According to HSE06-D3(BJ)//r2SCAN+rVV10, MoCl5 adsorbed on (2×1)-reconstructed Si(100) with each dimer capped by one OH and one H (OH groups all on the same side of the row) (1.18 nm² of surface per supercell) (remark: not checked against measurements; a lower, reacted state exists; includes a surface proton's move) has a molecular adsorption energy, E(surface + molecule) − E(surface) − E(molecule) of -1.80 eV.
According to transition-state theory on r2SCAN+rVV10, the reaction Hf(NMe2)4 → C8H23HfN4* + H* (by C-H scission; Hf(NMe2)4 = tetrakis(dimethylamido)hafnium) at a full inhibitor layer of 1,3-diisopropylimidazol-2-ylidene (bound by IiPr → C9H15N2* + ½ H2; 1.9 per nm²) on Ru(0001) (clean surface) (at a gas pressure of 10 Pa, in a 1.57 nm² simulation cell) (remark: not checked against measurements; a product has no bond to the surface, and might desorb; with estimated vibrations) has a log k$_{b}$ (base 10, backward reaction, s⁻¹) at 250 °C of 5.8.
According to optB88-vdW//r2SCAN+rVV10, HfCl4 adsorbed on a full inhibitor layer of 1,3-diisopropylimidazol-2-ylidene (bound by IiPr → IiPr*; 1.3 per nm²), less one molecule per cell, on Cu(111) (clean surface) (1.48 nm² of surface per supercell) (remark: not checked against measurements) has a molecular adsorption energy, E(surface + molecule) − E(surface) − E(molecule) of -1.25 eV.
At the RPBE//r2SCAN+rVV10 level, the reaction N-H* + Ru(EtCp)2 → N-Ru(EtCp)* + EtCpH (Ru(EtCp)2 = bis(ethylcyclopentadienyl)ruthenium) on θ-TaN(0001), with a full layer of NH in the places of the next N (0.89 nm² of surface per supercell) (remark: not checked against measurements; its electronic state is in doubt) shows a reaction energy before product desorption, relative to the separated reactants of 2.60 eV, a reaction energy to the fully separated products, referenced to the separated reactants of 2.04 eV, a reaction energy from the separated reactants to the separated products, with the surface annealed of 1.95 eV and an energy cost of desorbing the volatile by-product of -0.56 eV.